First-principles data

According to DFT-HSE06, CaPb3Ga4O10 (space group P1) (remark: doubtful: it includes the strain energy of another functional's geometry) has an excess enthalpy over a mechanical mixture of Ima2 Ca<sub>2</sub>Ga<sub>2</sub>O<sub>5</sub> and Ima2 Pb<sub>2</sub>Ga<sub>2</sub>O<sub>5</sub> of 4.464 meV atom⁻¹.